BiSe6Tb2Tl3 [#12] by r2SCAN+rVV10 => electron DOS mass mde 0.33 m_0, Nc at 300 K 4.7e+18 per cm³, energy distance from the lowest conduction band to the next 0.73 eV, effective mass of holes 0.36 m_0, hole DOS mass mdh 0.38 m_0, effective density of states in the valence band at 300 K 5.8e+18 per cm³
K2Mo3O12Ti [#166] by r2SCAN => electron DOS mass mde 5.3 m_0, Nc at 300 K 3e+20 per cm³, energy distance from the lowest conduction band to the next 0.00 eV, effective mass of holes 2.0 m_0, hole DOS mass mdh 7.0 m_0, effective density of states in the valence band at 300 K 4.7e+20 per cm³
Sc2Te3 [#166] by r2SCAN+rVV10 => electron DOS mass mde 1.6 m_0, Nc at 300 K 5.1e+19 per cm³, energy distance from the lowest conduction band to the next 0.70 eV, effective mass of holes 0.46 m_0, hole DOS mass mdh 1.4 m_0, effective density of states in the valence band at 300 K 4.2e+19 per cm³
C12H18MoN4O4 [Cc] by r2SCAN+rVV10 => electron DOS mass mde 23 m_0, Nc at 300 K 2.7e+21 per cm³, energy distance from the lowest conduction band to the next 0.00 eV, effective mass of holes 6.0 m_0, hole DOS mass mdh 10 m_0, effective density of states in the valence band at 300 K 8.2e+20 per cm³
Ag2Se6TaV2 [#12] by r2SCAN => electron DOS mass mde 2.9 m_0, Nc at 300 K 1.2e+20 per cm³, energy difference from the first conduction band to the next with the same spin 0.13 eV, effective mass of holes 1.9 m_0, hole DOS mass mdh 2.8 m_0, effective density of states in the valence band at 300 K 1.2e+20 per cm³
Li4Np3Se8Y [#166] by r2SCAN => electron DOS mass mde 0.39 m_0, Nc at 300 K 6e+18 per cm³, energy difference from the first conduction band to the next with the same spin 0.02 eV, spin splitting between the conduction band edges 0.43 eV, effective mass of holes 1.5 m_0, hole DOS mass mdh 2.5 m_0
B2BaS4 [#66] by r2SCAN => electron DOS mass mde 0.64 m_0, Nc at 300 K 1.3e+19 per cm³, energy distance from the lowest conduction band to the next 0.96 eV, effective mass of holes 0.97 m_0, hole DOS mass mdh 1.9 m_0, effective density of states in the valence band at 300 K 6.6e+19 per cm³
PaCl4 [I41/amd] by r2SCAN+rVV10 => electron DOS mass mde 13 m_0, Nc at 300 K 1.1e+21 per cm³, energy difference from the first conduction band to the next with the same spin 0.11 eV, hole DOS mass mdh 23 m_0, effective density of states in the valence band at 300 K 2.8e+21 per cm³, splitting between the top valence band and the next same-spin band 2.19 eV
AcNa2Se4Tb [#10] by r2SCAN+rVV10 => electron DOS mass mde 0.66 m_0, Nc at 300 K 1.4e+19 per cm³, energy distance from the lowest conduction band to the next 0.13 eV, effective mass of holes 1.3 m_0, hole DOS mass mdh 3.7 m_0, effective density of states in the valence band at 300 K 1.8e+20 per cm³
AsNaO4Rb2 [#11] by r2SCAN => electron DOS mass mde 0.44 m_0, Nc at 300 K 7.3e+18 per cm³, energy distance from the lowest conduction band to the next 1.75 eV, effective mass of holes 5.1 m_0, hole DOS mass mdh 8.3 m_0, effective density of states in the valence band at 300 K 6e+20 per cm³
Ba3Bi2SSr [#71] by r2SCAN+rVV10 => electron DOS mass mde 0.35 m_0, Nc at 300 K 5.3e+18 per cm³, energy distance from the lowest conduction band to the next 0.24 eV, effective mass of holes 0.62 m_0, hole DOS mass mdh 1.4 m_0, effective density of states in the valence band at 300 K 4.3e+19 per cm³
AuCs4I3 [#65] by r2SCAN+rVV10 => electron DOS mass mde 2.8 m_0, Nc at 300 K 1.2e+20 per cm³, energy distance from the lowest conduction band to the next 0.29 eV, effective mass of holes 5.6 m_0, hole DOS mass mdh 6.9 m_0, effective density of states in the valence band at 300 K 4.5e+20 per cm³
C19H9F6O3P [#167] by r2SCAN+rVV10 => electron DOS mass mde 4.4 m_0, Nc at 300 K 2.3e+20 per cm³, energy distance from the lowest conduction band to the next 0.05 eV, effective mass of holes 3.1 m_0, hole DOS mass mdh 6.0 m_0, effective density of states in the valence band at 300 K 3.6e+20 per cm³
B2LiO6P [#15] by r2SCAN => electron DOS mass mde 0.60 m_0, Nc at 300 K 1.2e+19 per cm³, energy distance from the lowest conduction band to the next 0.94 eV, effective mass of holes 1.9 m_0, hole DOS mass mdh 2.0 m_0, effective density of states in the valence band at 300 K 6.9e+19 per cm³
K3Tl3SnBr8 [R-3m] by r2SCAN+rVV10 => electron DOS mass mde 1.6 m_0, Nc at 300 K 4.9e+19 per cm³, energy distance from the lowest conduction band to the next 0.25 eV, effective mass of holes 4.9 m_0, hole DOS mass mdh 10 m_0, effective density of states in the valence band at 300 K 8.5e+20 per cm³
Al3Ca2H3O8 [#64] by r2SCAN => electron DOS mass mde 0.44 m_0, Nc at 300 K 7.4e+18 per cm³, energy distance from the lowest conduction band to the next 1.07 eV, effective mass of holes 8.1 m_0, hole DOS mass mdh 5.9 m_0, effective density of states in the valence band at 300 K 3.6e+20 per cm³
YCr2S4 [Imma] by r2SCAN => electron DOS mass mde 1.2 m_0, Nc at 300 K 3.4e+19 per cm³, energy difference from the first conduction band to the next with the same spin 0.00 eV, effective mass of holes 0.77 m_0, hole DOS mass mdh 2.5 m_0, effective density of states in the valence band at 300 K 9.8e+19 per cm³
Cl3Pm2 [#12] by r2SCAN+rVV10 => electron DOS mass mde 3.6 m_0, Nc at 300 K 1.7e+20 per cm³, energy distance from the lowest conduction band to the next 0.14 eV, effective mass of holes 2.9 m_0, hole DOS mass mdh 4.1 m_0, effective density of states in the valence band at 300 K 2.1e+20 per cm³
N5Nd2PTh [#140] by r2SCAN => electron DOS mass mde 1.0 m_0, Nc at 300 K 2.6e+19 per cm³, energy distance from the lowest conduction band to the next 0.52 eV, effective mass of holes 0.76 m_0, hole DOS mass mdh 2.3 m_0, effective density of states in the valence band at 300 K 8.7e+19 per cm³
Na3PuS4 [#13] by r2SCAN => electron DOS mass mde 3.7 m_0, Nc at 300 K 1.8e+20 per cm³, energy difference from the first conduction band to the next with the same spin 0.01 eV, spin splitting between the conduction band edges 1.28 eV, effective mass of holes 2.5 m_0, hole DOS mass mdh 3.1 m_0
As2Ba2Sr [#14] by r2SCAN+rVV10 => electron DOS mass mde 1.9 m_0, Nc at 300 K 6.5e+19 per cm³, energy distance from the lowest conduction band to the next 0.00 eV, effective mass of holes 1.8 m_0, hole DOS mass mdh 1.9 m_0, effective density of states in the valence band at 300 K 6.8e+19 per cm³
Ag3BiF6 [P21/c] by r2SCAN => electron DOS mass mde 3.5 m_0, Nc at 300 K 1.7e+20 per cm³, energy distance from the lowest conduction band to the next 0.19 eV, effective mass of holes 1.9 m_0, hole DOS mass mdh 4.1 m_0, effective density of states in the valence band at 300 K 2.1e+20 per cm³
Ba2InNbO6 [Fm-3m] by r2SCAN => electron DOS mass mde 6.3 m_0, Nc at 300 K 3.9e+20 per cm³, energy distance from the lowest conduction band to the next 0.15 eV, effective mass of holes 2.1 m_0, hole DOS mass mdh 7.1 m_0, effective density of states in the valence band at 300 K 4.8e+20 per cm³
GaHSiSr [#156] by r2SCAN => electron DOS mass mde 0.99 m_0, Nc at 300 K 2.5e+19 per cm³, energy distance from the lowest conduction band to the next 1.17 eV, effective mass of holes 0.55 m_0, hole DOS mass mdh 0.74 m_0, effective density of states in the valence band at 300 K 1.6e+19 per cm³